At the DFT-r2SCAN level, Ba6CuIn2N [C2/m, no. 12] shows a volume of 39.1 Å³ per atom.
At the DFT-HSE06 level, Ga2Te3 [Imm2, no. 44] shows a calculated band gap of 0.95 eV. Experimentally, Ga2Te3 (F-43m) has a band gap of 1.1 eV (298 K).
At the DFT-r2SCAN level, Ba2Ga6PdRh [R-3m, no. 166] shows a plasma frequency of 2.47 eV, a rms Fermi velocity of 3.75 ×10⁵ m/s, a resistivity times mean free path of 32.8 ×10⁻¹⁶ Ω m², a lowest plasma frequency of 2.28 eV, a highest plasma frequency of 2.56 eV and a resistivity times mean free path along best axis of 32.5 ×10⁻¹⁶ Ω m².
At the r2SCAN + SOC level, Fe4NiPt4 [I4/mmm, no. 139] shows a magnetic anisotropy constant of -5.86 MJ/m³, a magnetic anisotropy energy of -0.90 meV per magnetic atom and a spin magnetisation of 1.41 T.
At the DFT-r2SCAN level, CaNi4Sn2 [I4/mcm, no. 140] shows a quadrupole coupling size (Ni) of 8.62 MHz, a highest NQR line (Ni) of 4.34 MHz, a field gradient Vzz (Sn) of 12.0 ×10²¹ V/m² and a field gradient's asymmetry (Sn) of 0.56.
According to DFT-r2SCAN, AuHfZr2 [P4/mmm, no. 123] has a states at the Fermi level per eV per atom of its element (Hf 5d) of 0.36, a states at the Fermi level per eV per atom of its element (Zr 4d) of 0.85 and a states at the Fermi level per eV per atom of its element (Au 5d) of 0.048.
At the DFT-r2SCAN level, AsPd2SbSr [P4/nmm, no. 129] shows a reflectance (450 nm) of 29 %, a reflectance (550 nm) of 58 %, a reflectance (633 nm) of 64 % and a reflectance (650 nm) of 66 %.
According to DFT-r2SCAN, GeHfPd6 [Cmmm, no. 65] has a states at the Fermi level of 0.23 per eV per atom.
According to r2SCAN+U, CuNi2O4 [Fd-3m, no. 227] has a reflectance (450 nm) of 26 %, a reflectance (550 nm) of 24 %, a reflectance (633 nm) of 41 % and a reflectance (650 nm) of 44 %.
At the DFT-r2SCAN level, C2MoW [Pmm2, no. 25] shows an absorption of a small sphere in water (400 to 700 nm) of 5.3 μm²/μm³ and an absorption of a small sphere in water (700 to 1350 nm) of 2.8 μm²/μm³.
According to DFT-r2SCAN, Ca2Cu4Ni3 [Fmmm, no. 69] has a states at the Fermi level per eV per atom of its element (Ca 3d) of 0.24, a states at the Fermi level per eV per atom of its element (Ni 3d) of 0.70 and a states at the Fermi level per eV per atom of its element (Cu 3d) of 0.082.
According to DFT-r2SCAN, B2BaGeS6 [P1, no. 1] has a field gradient Vzz (Ba) of 3.00 ×10²¹ V/m², a field gradient's asymmetry (Ba) of 0.52, a quadrupole coupling size (Ba) of 17.1 MHz, a highest NQR line (Ba) of 8.92 MHz, a field gradient Vzz (Ge) of -2.70 ×10²¹ V/m² and a field gradient's asymmetry (Ge) of 0.92.
At the DFT-r2SCAN level, Mg2Pd5As2 [P4/mmm] shows an interband ε2 (3 eV) of 8.9 and an interband ε2 (5 eV) of 6.1.
According to r2SCAN+U, MnO8P2Ra [C2/m, no. 12] has a mean electron effective mass of 16.00 electron masses.
According to DFT-r2SCAN, B2 ScMg [Pm-3m] has an elastic constant (C11) of 68.3 GPa, an elastic constant (C12) of 43.8 GPa and an elastic constant (C44) of 58.6 GPa.
According to r2SCAN+U, La5CoRe3O16 [P-1] has an electron mass (at 23° from [1−10]) of 6.1 m_e, an electron mass (at 12° from [11−1]) of 14 m_e and an electron mass (at 29° from the normal to the bc plane) of 20 m_e.
According to DFT-r2SCAN, Ti4AsN2S [P-6m2] has a volume of 12.5 Å³ per atom.
At the DFT-r2SCAN level, Cu2V [I4/mmm, no. 139] shows a resistivity times mean free path along worst axis of 9.89 ×10⁻¹⁶ Ω m².
At the r2SCAN+rVV10 level, CrRb2Se3 [Cmcm, no. 63] shows a field gradient Vzz (Rb) of 4.04 ×10²¹ V/m², a field gradient's asymmetry (Rb) of 0.63, a quadrupole coupling size (Rb) of 13.0 MHz, a highest NQR line (Rb) of 6.94 MHz, a field gradient Vzz (Cr) of 5.35 ×10²¹ V/m² and a field gradient's asymmetry (Cr) of 0.09.
According to DFT-r2SCAN, HfIrAu [I4mm] has a calculated band gap of 0.00 eV.
At the DFT-r2SCAN level, AuCoGe2La [I-4m2, no. 119] shows a bulk modulus of 103 GPa.
According to r2SCAN+rVV10 shifted to the HSE06 gap, Ag3FrS2 [P-3m1, no. 164] has an onset of direct absorption at 1 per μm of 3.26 eV, a calculated onset above band gap of 0.35 eV, an onset of direct absorption at 10 per μm of 3.51 eV, a direct absorption at 589 nm of 0.00 per μm and an efficiency of an ideal solar cell 0.5 μm thick by direct absorption of 2.2 %.
At the DFT-r2SCAN level, Pt3SSe4Y8 [R-3m, no. 166] shows an electrons per atom (filled shells, S 3p) of 4.7 and a band centre from the Fermi level (filled shells, S 3p) of -4.90 eV.
According to r2SCAN+rVV10, In4Se [I4/m, no. 87] has a resistivity times mean free path along worst axis of 15.3 ×10⁻¹⁶ Ω m².
According to DFT-r2SCAN, Ni3PtSi4 [P21/m, no. 11] has an electrons per atom (filled shells, Ni 3d) of 8.9, a band centre from the Fermi level (filled shells, Ni 3d) of -3.03 eV, an electrons per atom (filled shells, Pt 5d) of 8.9, a band centre from the Fermi level (filled shells, Pt 5d) of -5.19 eV, an electrons per atom (filled shells, Si 3p) of 2.9 and a band centre from the Fermi level (filled shells, Si 3p) of -4.86 eV.
According to DFT-r2SCAN, Ti5Si3O [P63/mcm] has an electrons per atom (filled shells, Ti 3d) of 2.9, a band centre from the Fermi level (filled shells, Ti 3d) of -2.08 eV, an electrons per atom (filled shells, Si 3p) of 3.1, a band centre from the Fermi level (filled shells, Si 3p) of -3.24 eV, an electrons per atom (filled shells, O 2p) of 4.9 and a band centre from the Fermi level (filled shells, O 2p) of -6.73 eV.
According to DFT-r2SCAN, Al4Pd4Pt5 [I4/m, no. 87] has an absorption of a small sphere in water (400 to 700 nm) of 19 μm²/μm³ and an absorption of a small sphere in water (700 to 1350 nm) of 4.3 μm²/μm³.
According to r2SCAN+rVV10, GeLa3Sb [Cmcm, no. 63] has a volume of 32.3 Å³ per atom.
At the DFT-r2SCAN level, HfRh4Sc3 [R-3m, no. 166] shows an electrons per atom (filled shells, Sc 3d) of 1.8, a band centre from the Fermi level (filled shells, Sc 3d) of -2.91 eV, an electrons per atom (filled shells, Hf 5d) of 2.8, a band centre from the Fermi level (filled shells, Hf 5d) of -3.32 eV, an electrons per atom (filled shells, Rh 4d) of 8.4 and a band centre from the Fermi level (filled shells, Rh 4d) of -3.20 eV.
According to DFT-HSE06, Cr2Na3O6V [C2/m, no. 12] has a calculated band gap of 2.82 eV.
According to DFT-HSE06, MgNbO3F [C2/m] has a calculated band gap of 6.03 eV.
According to r2SCAN+rVV10, Cu2FeGeTe4 [I-42m] has an elastic constant (C11) of 77.0 GPa, an elastic constant (C12) of 49.5 GPa, an elastic constant (C13) of 46.0 GPa, an elastic constant (C33) of 77.0 GPa, an elastic constant (C44) of 31.3 GPa and an elastic constant (C66) of 35.7 GPa.